r2SCAN predicts that the β-magnesium molybdate(010) surface has an E_surf of 0.5 J/m2.